Relaxed structures from a DFT study of the etch step (*N)2(*NH)Si(CH3) + HF(g) → (*N)2(*NH)SiF + CH4(g) (HF replacing CH3) on β-Si3N4(0001) with 6.0 NH2 and 6.0 NH per nm²

They can include metastable forms, forms that only their symmetry keeps from distorting, and reference structures, such as a clean host or a free molecule. Many lattices were held, and may come from another functional. Learned potentials proposed many of the starting structures, and made any amorphous part.

A slab (1 C, 1 F, 47 H, 68 N and 45 Si atoms), relaxed in r2SCAN+rVV10 with the first 60 atoms held:
162
Lattice="13.1581 0 0 -6.5791 11.3953 0 0 0 25" pbc="T T F"
H 10.907 0.976 6
H 6.859 1.361 6
H 1.971 1.461 6
H 4.328 4.775 6
H 0.28 5.159 6
H 8.55 5.26 6
H -2.251 8.573 6
H 6.859 8.958 6
H 1.971 9.058 6
H 4.546 1.866 6.36
H -0.657 2.727 6.36
H 9.269 3.005 6.359
H -2.033 5.664 6.36
H 5.922 6.525 6.36
H 2.689 6.803 6.359
H 4.546 9.463 6.36
H -0.657 10.323 6.36
H -3.89 10.602 6.359
N 8.772 0 7.197
Si 10.487 0.212 7.197
Si 7.731 1.379 7.197
Si 1.52 2.207 7.197
N -0.203 2.392 7.197
N 4.609 2.426 7.197
N 8.752 2.779 7.197
N 2.193 3.798 7.197
Si 3.908 4.011 7.197
Si 1.152 5.177 7.197
Si 8.099 6.006 7.197
N -1.97 6.225 7.197
N 6.376 6.191 7.197
N 2.173 6.577 7.197
N -4.386 7.597 7.197
Si -2.672 7.809 7.197
Si 7.731 8.975 7.197
Si 1.52 9.804 7.197
N -0.203 9.989 7.197
N 4.609 10.023 7.197
N -4.406 10.375 7.197
N 4.386 0 8.649
N 10.985 1.02 8.649
N 1.97 1.372 8.649
N 6.783 1.406 8.649
Si 5.059 1.591 8.649
Si -1.152 2.42 8.649
Si 9.251 3.586 8.649
N -2.193 3.799 8.649
N 4.406 4.818 8.649
N 0.203 5.205 8.649
N 8.549 5.171 8.649
Si -1.52 5.389 8.649
Si 5.427 6.218 8.649
Si 2.672 7.384 8.649
N 4.386 7.597 8.649
N -2.173 8.617 8.649
N 1.97 8.969 8.649
N 6.782 9.003 8.649
Si 5.059 9.188 8.649
Si -1.152 10.017 8.649
Si -3.908 11.183 8.649
Si 10.495 0.2 10.102
Si 7.741 1.388 10.099
Si 1.506 2.207 10.103
N -0.22 2.39 10.096
N 4.616 2.414 10.096
N 8.759 2.792 10.094
N 2.192 3.798 10.13
Si 3.912 4.001 10.101
Si 1.158 5.188 10.101
Si 8.085 6.007 10.102
N -1.962 6.211 10.094
N 6.359 6.188 10.095
N 2.181 6.589 10.094
N -4.387 7.597 10.129
Si -2.665 7.796 10.102
Si 7.738 8.987 10.101
Si 1.506 9.804 10.101
N -0.218 9.989 10.093
N 4.618 10.01 10.094
N -4.398 10.389 10.091
N 2.195 11.393 10.13
Si 5.08 1.582 11.547
N 10.989 1.003 11.557
N 1.953 1.372 11.558
N 6.798 1.409 11.552
Si -1.166 2.411 11.557
Si 9.244 3.606 11.555
N -2.195 3.801 11.648
N 4.406 4.802 11.556
N 0.216 5.216 11.555
N 8.531 5.177 11.556
Si -1.504 5.389 11.558
Si 5.417 6.205 11.558
Si 2.668 7.397 11.555
N 4.387 7.596 11.647
N -2.167 8.596 11.553
N 1.951 8.97 11.554
N 6.794 9.021 11.555
Si 5.075 9.184 11.555
Si -1.163 9.999 11.554
Si -3.91 11.194 11.552
N -2.19 11.393 11.647
N -0.165 2.429 12.943
N 4.58 2.464 12.924
N 8.748 2.727 12.935
N 6.421 6.217 12.941
N -2.008 6.257 12.942
N 2.175 6.519 12.936
N -0.156 10.012 12.934
N 4.553 10.047 12.935
N -4.39 10.315 12.93
Si 10.472 0.227 13.019
Si 7.726 1.362 13.013
Si 1.529 2.199 13.024
Si 3.896 4.027 13.02
Si 1.147 5.156 13.017
Si 8.118 6.011 13.021
Si -2.681 7.827 13.024
Si 7.724 8.962 13.018
Si 1.536 9.801 13.017
N 2.197 3.791 13.173
N -4.386 7.6 13.177
N 2.188 11.392 13.183
H 9.504 2.681 13.62
H -0.493 3.132 13.608
H -2.428 5.625 13.625
H 2.931 6.48 13.621
H 6.09 6.904 13.621
H 4.128 9.412 13.612
H -3.618 10.241 13.595
H -0.517 10.66 13.632
H 4.452 1.853 13.721
N 10.904 1.132 14.425
N 6.734 1.323 14.44
N 4.34 4.907 14.433
N 0.149 5.081 14.424
N 8.687 5.182 14.425
N -2.253 8.741 14.419
N 6.719 8.9 14.419
N 2.095 8.969 14.423
H 11.877 1.379 14.545
H 6.021 9.626 14.512
C 1.863 1.29 14.637
H 8.383 4.229 14.572
H 5.311 5.147 14.572
H -0.52 5.825 14.565
H 1.781 8.019 14.563
H -1.28 8.923 14.615
H 1.183 0.432 14.667
H 6.234 2.176 14.659
H 2.894 0.952 14.776
H 10.495 0.799 15.288
H 7.246 1.011 15.257
H 3.885 4.626 15.291
H 0.64 4.854 15.28
H 8.653 5.723 15.278
H -2.795 8.593 15.259
H 7.228 8.774 15.286
H 2.054 9.505 15.28
H 1.613 1.986 15.447
H -4.456 10.847 15.864
F -4.321 10.16 16.483

A slab (1 C, 1 F, 47 H, 68 N and 45 Si atoms), relaxed in r2SCAN+rVV10 with the first 60 atoms held:
162
Lattice="13.1581 0 0 -6.5791 11.3953 0 0 0 25" pbc="T T F"
H 10.907 0.976 6
H 6.859 1.361 6
H 1.971 1.461 6
H 4.328 4.775 6
H 0.28 5.159 6
H 8.55 5.26 6
H -2.251 8.573 6
H 6.859 8.958 6
H 1.971 9.058 6
H 4.546 1.866 6.36
H -0.657 2.727 6.36
H 9.269 3.005 6.359
H -2.033 5.664 6.36
H 5.922 6.525 6.36
H 2.689 6.803 6.359
H 4.546 9.463 6.36
H -0.657 10.323 6.36
H -3.89 10.602 6.359
N 8.772 0 7.197
Si 10.487 0.212 7.197
Si 7.731 1.379 7.197
Si 1.52 2.207 7.197
N -0.203 2.392 7.197
N 4.609 2.426 7.197
N 8.752 2.779 7.197
N 2.193 3.798 7.197
Si 3.908 4.011 7.197
Si 1.152 5.177 7.197
Si 8.099 6.006 7.197
N -1.97 6.225 7.197
N 6.376 6.191 7.197
N 2.173 6.577 7.197
N -4.386 7.597 7.197
Si -2.672 7.809 7.197
Si 7.731 8.975 7.197
Si 1.52 9.804 7.197
N -0.203 9.989 7.197
N 4.609 10.023 7.197
N -4.406 10.375 7.197
N 4.386 0 8.649
N 10.985 1.02 8.649
N 1.97 1.372 8.649
N 6.783 1.406 8.649
Si 5.059 1.591 8.649
Si -1.152 2.42 8.649
Si 9.251 3.586 8.649
N -2.193 3.799 8.649
N 4.406 4.818 8.649
N 0.203 5.205 8.649
N 8.549 5.171 8.649
Si -1.52 5.389 8.649
Si 5.427 6.218 8.649
Si 2.672 7.384 8.649
N 4.386 7.597 8.649
N -2.173 8.617 8.649
N 1.97 8.969 8.649
N 6.782 9.003 8.649
Si 5.059 9.188 8.649
Si -1.152 10.017 8.649
Si -3.908 11.183 8.649
N 8.772 0.002 10.123
Si 10.489 0.194 10.1
Si 7.737 1.394 10.11
Si 1.504 2.225 10.055
N -0.219 2.394 10.1
N 4.612 2.419 10.091
N 8.765 2.797 10.099
N 2.19 3.808 10.146
Si 3.925 4.002 10.108
Si 1.157 5.207 10.107
Si 8.086 6.01 10.101
N -1.955 6.211 10.098
N 6.357 6.186 10.098
N 2.185 6.598 10.105
N 8.769 7.599 10.116
Si -2.667 7.801 10.108
Si 7.733 8.985 10.106
Si 1.504 9.807 10.103
N -0.215 9.986 10.088
N 4.621 10.009 10.098
N -4.415 10.395 10.091
N 1.969 1.383 11.51
Si 5.078 1.574 11.545
Si -1.191 2.398 11.548
Si -1.168 10.005 11.545
Si -3.89 11.18 11.544
N 10.992 0.994 11.556
N 6.794 1.435 11.557
Si 9.234 3.61 11.567
N 4.419 4.79 11.577
N 0.222 5.218 11.574
N 8.542 5.191 11.556
Si -1.51 5.394 11.567
Si 5.423 6.21 11.568
Si 2.673 7.426 11.563
N -2.177 8.604 11.554
N 1.941 8.985 11.566
N 6.808 9.041 11.57
Si 5.088 9.196 11.569
N -2.192 11.394 11.559
N -2.19 3.798 11.664
N 4.393 7.604 11.654
Si 1.511 2.375 12.774
N -0.145 2.409 12.943
N 4.475 2.385 12.924
N 8.735 2.75 12.949
N 6.432 6.228 12.947
N -0.18 10.061 12.925
N 4.561 10.06 12.948
Si 10.451 0.23 13.025
Si 3.945 3.993 13.043
Si 1.136 5.218 13.045
Si 8.136 6.045 13.018
N -2.001 6.257 12.95
N 2.193 6.541 12.951
Si 7.754 9.008 13.037
Si 1.5 9.833 13.027
N -4.398 10.393 12.96
N 8.755 0.014 13.144
Si 7.705 1.385 13.056
N -4.373 7.637 13.138
Si -2.658 7.839 13.056
N 2.206 3.825 13.215
H 9.48 2.726 13.645
H -0.466 3.1 13.628
H -2.45 5.631 13.623
H 2.944 6.505 13.641
H 6.111 6.932 13.615
H 4.137 9.428 13.63
H 4.407 1.712 13.705
H -0.709 10.48 13.699
H -3.72 10.599 13.712
H 2.298 1.308 14.29
N 10.878 1.149 14.42
N 4.379 4.877 14.45
N 0.149 5.086 14.447
N 8.722 5.239 14.424
N 6.752 8.91 14.438
N 2.06 9.011 14.439
N 6.839 1.513 14.525
H 5.348 5.156 14.536
N -2.122 8.513 14.533
F 4.346 0.017 14.591
H 8.41 4.302 14.636
H -0.58 5.777 14.575
H 1.741 8.065 14.593
H -1.116 8.43 14.641
H 6.056 9.63 14.577
H 6.083 0.851 14.732
H 11.845 1.287 14.667
H 6.446 2.439 14.654
H -2.339 9.493 14.744
H 0.893 0.465 15
H 10.303 0.976 15.235
C 1.663 1.205 15.202
H 4.017 4.515 15.322
H 0.651 4.913 15.309
H 8.807 5.816 15.25
H 7.253 8.703 15.293
H 1.982 9.563 15.285
H 1.254 2.158 15.533
H 2.414 0.817 15.892

A slab (1 C, 1 F, 47 H, 68 N and 45 Si atoms), relaxed in r2SCAN+rVV10 with the first 60 atoms held:
162
Lattice="13.1581 0 0 -6.5791 11.3953 0 0 0 25" pbc="T T F"
H 10.907 0.976 6
H 6.859 1.361 6
H 1.971 1.461 6
H 4.328 4.775 6
H 0.28 5.159 6
H 8.55 5.26 6
H -2.251 8.573 6
H 6.859 8.958 6
H 1.971 9.058 6
H 4.546 1.866 6.36
H -0.657 2.727 6.36
H 9.269 3.005 6.359
H -2.033 5.664 6.36
H 5.922 6.525 6.36
H 2.689 6.803 6.359
H 4.546 9.463 6.36
H -0.657 10.323 6.36
H -3.89 10.602 6.359
N 8.772 0 7.197
Si 10.487 0.212 7.197
Si 7.731 1.379 7.197
Si 1.52 2.207 7.197
N -0.203 2.392 7.197
N 4.609 2.426 7.197
N 8.752 2.779 7.197
N 2.193 3.798 7.197
Si 3.908 4.011 7.197
Si 1.152 5.177 7.197
Si 8.099 6.006 7.197
N -1.97 6.225 7.197
N 6.376 6.191 7.197
N 2.173 6.577 7.197
N -4.386 7.597 7.197
Si -2.672 7.809 7.197
Si 7.731 8.975 7.197
Si 1.52 9.804 7.197
N -0.203 9.989 7.197
N 4.609 10.023 7.197
N -4.406 10.375 7.197
N 4.386 0 8.649
N 10.985 1.02 8.649
N 1.97 1.372 8.649
N 6.783 1.406 8.649
Si 5.059 1.591 8.649
Si -1.152 2.42 8.649
Si 9.251 3.586 8.649
N -2.193 3.799 8.649
N 4.406 4.818 8.649
N 0.203 5.205 8.649
N 8.549 5.171 8.649
Si -1.52 5.389 8.649
Si 5.427 6.218 8.649
Si 2.672 7.384 8.649
N 4.386 7.597 8.649
N -2.173 8.617 8.649
N 1.97 8.969 8.649
N 6.782 9.003 8.649
Si 5.059 9.188 8.649
Si -1.152 10.017 8.649
Si -3.908 11.183 8.649
Si 1.503 2.23 10.04
N 8.771 0.003 10.12
Si 10.487 0.194 10.099
Si 7.736 1.396 10.111
N -0.219 2.397 10.099
N 4.614 2.42 10.09
N 8.766 2.799 10.101
Si 3.929 4.002 10.111
Si 1.156 5.212 10.11
Si 8.086 6.011 10.101
N -1.952 6.212 10.099
N 6.356 6.184 10.098
N 2.184 6.6 10.106
N 8.769 7.599 10.113
Si -2.668 7.802 10.108
Si 7.733 8.986 10.107
Si 1.504 9.808 10.103
N -0.215 9.986 10.087
N 4.619 10.008 10.097
N -4.413 10.395 10.094
N 2.189 3.811 10.15
N 1.982 1.391 11.485
Si 5.077 1.574 11.548
Si -1.196 2.396 11.547
Si -1.168 10.007 11.543
Si -3.89 11.183 11.548
N 10.989 0.994 11.555
N 6.794 1.439 11.558
Si 9.234 3.614 11.57
N 4.42 4.787 11.582
N 0.226 5.217 11.581
N 8.545 5.196 11.557
Si -1.508 5.398 11.572
Si 5.423 6.211 11.57
Si 2.673 7.428 11.565
N -2.18 8.609 11.552
N 1.94 8.986 11.567
N 6.807 9.043 11.57
Si 5.088 9.197 11.569
N -2.193 11.394 11.556
N -2.187 3.8 11.668
N 4.393 7.604 11.652
Si 1.512 2.413 12.705
N -0.132 2.397 12.939
N 4.467 2.377 12.926
N 6.433 6.233 12.946
N -0.179 10.062 12.923
N 4.562 10.062 12.946
Si 10.453 0.23 13.028
N 8.734 2.754 12.951
Si 8.138 6.057 13.017
N -1.999 6.267 12.951
N 2.194 6.539 12.954
Si 7.749 9.026 13.043
Si 1.502 9.837 13.028
N -4.426 10.429 12.973
N 8.756 0.018 13.143
Si 7.704 1.389 13.058
Si 3.957 3.987 13.052
Si 1.132 5.223 13.059
N -4.375 7.652 13.131
Si -2.661 7.849 13.056
N 2.21 3.822 13.236
H 9.477 2.734 13.649
H -0.451 3.069 13.643
H -2.441 5.643 13.63
H 2.942 6.51 13.648
H 6.112 6.938 13.615
H 4.152 9.43 13.636
H 4.353 1.688 13.694
H -0.705 10.483 13.696
H -3.775 10.675 13.739
N 10.888 1.148 14.421
N 8.725 5.253 14.423
N 6.749 8.909 14.444
N 2.06 9.015 14.44
N 6.835 1.516 14.524
N 4.387 4.873 14.456
N 0.146 5.08 14.455
H 5.354 5.16 14.541
N -2.13 8.53 14.53
F 4.309 0.062 14.561
H 8.411 4.318 14.638
H -0.575 5.77 14.613
H 1.735 8.072 14.604
H -1.125 8.458 14.646
H 6.078 9.649 14.6
H 6.075 0.859 14.727
H 11.856 1.238 14.692
H 6.44 2.442 14.651
H -2.366 9.504 14.743
H 0.879 0.562 15.159
H 10.293 0.995 15.225
H 8.81 5.831 15.249
H 4.032 4.503 15.328
H 0.628 4.831 15.309
H 7.268 8.707 15.291
H 1.995 9.571 15.284
H 2.571 0.985 15.514
H 1.266 2.219 15.716
C 1.529 1.161 15.802
H 1.387 0.851 16.839

A slab (1 C, 1 F, 47 H, 68 N and 45 Si atoms), relaxed in r2SCAN+rVV10 with the first 60 atoms held:
162
Lattice="13.1581 0 0 -6.5791 11.3953 0 0 0 25" pbc="T T F"
H 10.907 0.976 6
H 6.859 1.361 6
H 1.971 1.461 6
H 4.328 4.775 6
H 0.28 5.159 6
H 8.55 5.26 6
H -2.251 8.573 6
H 6.859 8.958 6
H 1.971 9.058 6
H 4.546 1.866 6.36
H -0.657 2.727 6.36
H 9.269 3.005 6.359
H -2.033 5.664 6.36
H 5.922 6.525 6.36
H 2.689 6.803 6.359
H 4.546 9.463 6.36
H -0.657 10.323 6.36
H -3.89 10.602 6.359
N 8.772 0 7.197
Si 10.487 0.212 7.197
Si 7.731 1.379 7.197
Si 1.52 2.207 7.197
N -0.203 2.392 7.197
N 4.609 2.426 7.197
N 8.752 2.779 7.197
N 2.193 3.798 7.197
Si 3.908 4.011 7.197
Si 1.152 5.177 7.197
Si 8.099 6.006 7.197
N -1.97 6.225 7.197
N 6.376 6.191 7.197
N 2.173 6.577 7.197
N -4.386 7.597 7.197
Si -2.672 7.809 7.197
Si 7.731 8.975 7.197
Si 1.52 9.804 7.197
N -0.203 9.989 7.197
N 4.609 10.023 7.197
N -4.406 10.375 7.197
N 4.386 0 8.649
N 10.985 1.02 8.649
N 1.97 1.372 8.649
N 6.783 1.406 8.649
Si 5.059 1.591 8.649
Si -1.152 2.42 8.649
Si 9.251 3.586 8.649
N -2.193 3.799 8.649
N 4.406 4.818 8.649
N 0.203 5.205 8.649
N 8.549 5.171 8.649
Si -1.52 5.389 8.649
Si 5.427 6.218 8.649
Si 2.672 7.384 8.649
N 4.386 7.597 8.649
N -2.173 8.617 8.649
N 1.97 8.969 8.649
N 6.782 9.003 8.649
Si 5.059 9.188 8.649
Si -1.152 10.017 8.649
Si -3.908 11.183 8.649
N 8.772 0.001 10.132
Si 10.494 0.2 10.103
Si 7.74 1.392 10.102
Si 1.509 2.217 10.088
N -0.217 2.389 10.098
N 4.618 2.417 10.095
N 8.763 2.793 10.096
N 2.193 3.805 10.124
Si 3.914 4.002 10.101
Si 1.158 5.194 10.101
Si 8.086 6.006 10.101
N -1.96 6.212 10.093
N 6.36 6.185 10.094
N 2.18 6.594 10.095
N -4.386 7.595 10.12
Si -2.666 7.799 10.104
Si 7.736 8.979 10.1
Si 1.504 9.806 10.101
N -0.221 9.99 10.096
N 4.617 10.01 10.094
N -4.401 10.387 10.101
N 1.978 1.396 11.537
N 6.789 8.988 11.545
N 4.385 0.005 11.649
N 10.993 1.001 11.559
N 6.795 1.421 11.556
Si 5.077 1.588 11.552
Si -1.162 2.404 11.562
Si 9.249 3.606 11.559
N 4.407 4.803 11.557
N 0.217 5.216 11.554
N 8.537 5.178 11.553
Si -1.504 5.39 11.556
Si 5.42 6.206 11.558
Si 2.668 7.404 11.555
N 4.385 7.594 11.648
N -2.183 8.608 11.556
N 1.952 8.976 11.555
Si 5.075 9.18 11.553
Si -1.17 10.003 11.558
Si -3.912 11.2 11.555
N -2.186 3.797 11.656
N 4.557 2.461 12.932
N 8.749 2.732 12.939
N 6.424 6.204 12.941
N -2.005 6.267 12.926
N 2.169 6.534 12.938
N -0.157 10.022 12.935
N 4.564 10.047 12.934
N -4.467 10.357 12.929
Si 10.477 0.223 13.022
Si 7.727 1.367 13.016
Si 1.541 2.249 12.957
N -0.147 2.403 12.953
Si 3.898 4.036 13.023
Si 1.136 5.18 13.022
Si 8.125 6.015 13.018
Si -2.687 7.83 13.037
Si 7.71 8.964 13.016
Si 1.536 9.808 13.018
N 8.771 0.002 13.182
N 2.19 3.812 13.175
N -4.394 7.612 13.153
H 9.501 2.696 13.629
H -0.479 3.099 13.626
H -2.382 5.641 13.638
H 2.92 6.498 13.629
H 6.085 6.882 13.625
H 4.156 9.413 13.622
H -0.501 10.692 13.624
H 4.304 1.834 13.687
H -4.206 10.795 13.802
F 2.031 1.408 14.252
N 10.916 1.125 14.427
N 6.727 1.309 14.432
N 4.331 4.921 14.436
N 0.139 5.097 14.423
N 8.703 5.203 14.423
N 6.727 8.895 14.431
N 2.096 8.979 14.427
N -2.174 8.517 14.525
H -1.215 8.843 14.541
H 11.897 1.314 14.58
H 6.152 2.122 14.613
H 8.384 4.266 14.619
H 5.307 5.141 14.581
H -0.514 5.849 14.6
H 1.77 8.033 14.574
H 6.069 9.646 14.585
H -2.772 9.213 14.947
H 10.467 0.82 15.281
H 7.235 1.044 15.267
H 3.878 4.618 15.288
H 0.605 4.796 15.268
H 8.779 5.77 15.257
H 7.217 8.644 15.279
H 2.045 9.521 15.279
H 0.574 2.332 16.205
H -1.046 3.06 16.344
C -0.218 2.618 16.898
H -0.563 1.732 17.433
H 0.166 3.341 17.618

A slab (1 C, 1 F, 47 H, 68 N and 45 Si atoms), relaxed in r2SCAN+rVV10 with the first 60 atoms held:
162
Lattice="13.1581 0 0 -6.5791 11.3953 0 0 0 25" pbc="T T F"
H 10.907 0.976 6
H 6.859 1.361 6
H 1.971 1.461 6
H 4.328 4.775 6
H 0.28 5.159 6
H 8.55 5.26 6
H -2.251 8.573 6
H 6.859 8.958 6
H 1.971 9.058 6
H 4.546 1.866 6.36
H -0.657 2.727 6.36
H 9.269 3.005 6.359
H -2.033 5.664 6.36
H 5.922 6.525 6.36
H 2.689 6.803 6.359
H 4.546 9.463 6.36
H -0.657 10.323 6.36
H -3.89 10.602 6.359
N 8.772 0 7.197
Si 10.487 0.212 7.197
Si 7.731 1.379 7.197
Si 1.52 2.207 7.197
N -0.203 2.392 7.197
N 4.609 2.426 7.197
N 8.752 2.779 7.197
N 2.193 3.798 7.197
Si 3.908 4.011 7.197
Si 1.152 5.177 7.197
Si 8.099 6.006 7.197
N -1.97 6.225 7.197
N 6.376 6.191 7.197
N 2.173 6.577 7.197
N -4.386 7.597 7.197
Si -2.672 7.809 7.197
Si 7.731 8.975 7.197
Si 1.52 9.804 7.197
N -0.203 9.989 7.197
N 4.609 10.023 7.197
N -4.406 10.375 7.197
N 4.386 0 8.649
N 10.985 1.02 8.649
N 1.97 1.372 8.649
N 6.783 1.406 8.649
Si 5.059 1.591 8.649
Si -1.152 2.42 8.649
Si 9.251 3.586 8.649
N -2.193 3.799 8.649
N 4.406 4.818 8.649
N 0.203 5.205 8.649
N 8.549 5.171 8.649
Si -1.52 5.389 8.649
Si 5.427 6.218 8.649
Si 2.672 7.384 8.649
N 4.386 7.597 8.649
N -2.173 8.617 8.649
N 1.97 8.969 8.649
N 6.782 9.003 8.649
Si 5.059 9.188 8.649
Si -1.152 10.017 8.649
Si -3.908 11.183 8.649
N 8.772 0.002 10.13
Si 10.493 0.2 10.102
Si 7.74 1.393 10.102
Si 1.509 2.217 10.087
N -0.217 2.39 10.098
N 4.618 2.416 10.095
N 8.763 2.794 10.096
N 2.193 3.804 10.125
Si 3.915 4.002 10.101
Si 1.159 5.194 10.1
Si 8.086 6.006 10.101
N -1.96 6.212 10.093
N 6.36 6.184 10.094
N 2.18 6.594 10.095
N -4.386 7.594 10.118
Si -2.666 7.798 10.104
Si 7.736 8.979 10.099
Si 1.504 9.807 10.101
N -0.221 9.99 10.096
N 4.617 10.01 10.093
N -4.401 10.386 10.1
N 1.978 1.396 11.537
N 6.789 8.987 11.544
N 4.385 0.005 11.649
N 10.992 1.001 11.558
N 6.795 1.422 11.556
Si 5.077 1.588 11.552
Si -1.162 2.405 11.561
Si 9.249 3.606 11.559
N 4.407 4.803 11.557
N 0.217 5.216 11.554
N 8.536 5.178 11.553
Si -1.504 5.39 11.556
Si 5.419 6.206 11.558
Si 2.667 7.405 11.555
N 4.385 7.595 11.647
N -2.183 8.608 11.555
N 1.952 8.977 11.555
Si 5.076 9.181 11.553
Si -1.17 10.003 11.558
Si -3.912 11.2 11.555
N -2.186 3.798 11.656
N 4.557 2.461 12.932
N 8.749 2.732 12.939
N 6.424 6.203 12.941
N -2.005 6.267 12.926
N 2.169 6.534 12.938
N -0.157 10.022 12.935
N 4.567 10.049 12.934
N -4.468 10.357 12.929
Si 10.478 0.224 13.022
Si 7.727 1.367 13.016
Si 1.541 2.248 12.956
N -0.148 2.403 12.953
Si 3.897 4.036 13.023
Si 1.136 5.18 13.021
Si 8.125 6.014 13.017
Si -2.687 7.83 13.036
Si 7.709 8.963 13.015
Si 1.537 9.808 13.018
N -4.394 7.611 13.15
N 8.771 0.002 13.18
N 2.19 3.812 13.175
H 9.502 2.695 13.628
H -0.478 3.1 13.625
H -2.384 5.641 13.637
H 2.919 6.498 13.629
H 6.085 6.881 13.625
H 4.162 9.414 13.624
H -0.501 10.69 13.625
H 4.305 1.834 13.688
H -4.209 10.795 13.802
F 2.031 1.407 14.25
N 10.915 1.128 14.426
N 6.726 1.31 14.431
N 4.329 4.922 14.436
N 0.139 5.097 14.423
N 8.703 5.204 14.424
N 6.728 8.89 14.431
N 2.096 8.979 14.427
N -2.176 8.516 14.525
H -1.215 8.837 14.543
H 11.896 1.32 14.578
H 6.15 2.121 14.613
H 8.385 4.266 14.619
H 5.306 5.14 14.58
H -0.515 5.848 14.598
H 1.772 8.033 14.574
H 6.075 9.643 14.595
H -2.77 9.218 14.944
H 10.466 0.827 15.281
H 7.228 1.039 15.268
H 3.877 4.616 15.287
H 0.606 4.801 15.269
H 8.774 5.771 15.257
H 7.219 8.628 15.275
H 2.049 9.52 15.28
H 0.57 2.295 16.177
H -1.007 3.107 16.352
C -0.204 2.596 16.885
H -0.599 1.711 17.384
H 0.222 3.266 17.632

A slab (1 C, 1 F, 47 H, 68 N and 45 Si atoms), relaxed in r2SCAN+rVV10 with the first 60 atoms held:
162
Lattice="13.1581 0 0 -6.5791 11.3953 0 0 0 25" pbc="T T F"
H 10.907 0.976 6
H 6.859 1.361 6
H 1.971 1.461 6
H 4.328 4.775 6
H 0.28 5.159 6
H 8.55 5.26 6
H -2.251 8.573 6
H 6.859 8.958 6
H 1.971 9.058 6
H 4.546 1.866 6.36
H -0.657 2.727 6.36
H 9.269 3.005 6.359
H -2.033 5.664 6.36
H 5.922 6.525 6.36
H 2.689 6.803 6.359
H 4.546 9.463 6.36
H -0.657 10.323 6.36
H -3.89 10.602 6.359
N 8.772 0 7.197
Si 10.487 0.212 7.197
Si 7.731 1.379 7.197
Si 1.52 2.207 7.197
N -0.203 2.392 7.197
N 4.609 2.426 7.197
N 8.752 2.779 7.197
N 2.193 3.798 7.197
Si 3.908 4.011 7.197
Si 1.152 5.177 7.197
Si 8.099 6.006 7.197
N -1.97 6.225 7.197
N 6.376 6.191 7.197
N 2.173 6.577 7.197
N -4.386 7.597 7.197
Si -2.672 7.809 7.197
Si 7.731 8.975 7.197
Si 1.52 9.804 7.197
N -0.203 9.989 7.197
N 4.609 10.023 7.197
N -4.406 10.375 7.197
N 4.386 0 8.649
N 10.985 1.02 8.649
N 1.97 1.372 8.649
N 6.783 1.406 8.649
Si 5.059 1.591 8.649
Si -1.152 2.42 8.649
Si 9.251 3.586 8.649
N -2.193 3.799 8.649
N 4.406 4.818 8.649
N 0.203 5.205 8.649
N 8.549 5.171 8.649
Si -1.52 5.389 8.649
Si 5.427 6.218 8.649
Si 2.672 7.384 8.649
N 4.386 7.597 8.649
N -2.173 8.617 8.649
N 1.97 8.969 8.649
N 6.782 9.003 8.649
Si 5.059 9.188 8.649
Si -1.152 10.017 8.649
Si -3.908 11.183 8.649
Si 10.492 0.199 10.095
Si 7.739 1.382 10.099
Si 1.507 2.207 10.105
N -0.22 2.391 10.097
N 4.617 2.413 10.097
N 8.758 2.789 10.095
N 2.192 3.798 10.126
Si 3.911 4 10.101
Si 1.16 5.19 10.1
Si 8.085 6.011 10.098
N -1.962 6.212 10.093
N 6.36 6.187 10.095
N 2.181 6.593 10.096
N -4.385 7.598 10.124
Si -2.666 7.798 10.1
Si 7.739 8.986 10.102
Si 1.506 9.8 10.107
N -0.219 9.988 10.094
N 4.621 10.011 10.095
N -4.4 10.389 10.093
N 2.196 11.391 10.124
N 10.981 1.012 11.548
Si 9.244 3.609 11.546
N 1.949 1.373 11.561
N 6.798 1.397 11.551
Si 5.08 1.58 11.55
Si -1.165 2.414 11.557
N 4.403 4.801 11.554
N 0.215 5.214 11.553
N 8.54 5.184 11.551
Si -1.503 5.391 11.554
Si 5.413 6.202 11.555
Si 2.664 7.405 11.561
N -2.172 8.6 11.552
N 1.954 8.977 11.562
N 6.798 9.003 11.554
Si 5.082 9.178 11.551
Si -1.163 10.002 11.554
Si -3.916 11.195 11.557
N -2.196 3.804 11.651
N 4.387 7.595 11.651
N -2.195 11.394 11.652
N 4.589 2.467 12.928
N 8.716 2.737 12.92
N 6.418 6.202 12.939
N -2.012 6.258 12.935
N 2.171 6.521 12.939
N -0.156 9.996 12.929
N 4.588 10.064 12.924
N -4.414 10.319 12.93
Si 10.458 0.212 12.987
Si 7.716 1.355 13.02
Si 1.53 2.187 13.04
N -0.174 2.429 12.954
Si 3.891 4.025 13.019
Si 1.15 5.155 13.012
Si 8.114 6.014 13.011
Si -2.682 7.832 13.02
Si 7.716 8.962 13.029
Si 1.535 9.794 13.048
N 8.768 0 13.164
N 2.192 3.788 13.16
N -4.385 7.596 13.179
H -0.469 3.175 13.591
H -2.385 5.621 13.636
H 2.927 6.475 13.623
H 6.088 6.897 13.613
H 4.429 1.852 13.716
H 9.241 3.017 13.739
H 4.316 9.449 13.686
H -3.705 10.326 13.659
H -0.541 10.587 13.663
H 11.955 1.321 14.382
N 4.322 4.913 14.431
N 0.143 5.075 14.419
N 8.64 5.17 14.442
N -2.235 8.718 14.433
N 6.735 8.846 14.439
N 11.021 0.922 14.497
N 6.762 1.315 14.457
N 1.97 9.026 14.503
H 5.289 5.165 14.576
H -0.485 5.853 14.573
H 1.85 8.033 14.621
H -1.25 8.853 14.62
C 1.883 1.317 14.657
H 6.223 2.126 14.723
H 8.091 4.36 14.702
H 6.072 9.554 14.723
H 1.239 0.445 14.791
H 2.912 0.983 14.817
H 10.423 1.636 14.897
H 2.635 9.432 15.149
H 8.719 5.788 15.242
H 7.197 0.872 15.255
H 3.861 4.64 15.288
H 0.647 4.845 15.267
H -2.733 8.455 15.274
H 7.216 8.482 15.251
H 1.652 2.046 15.445
H 4.44 11.165 15.418
F 4.4 10.296 15.959
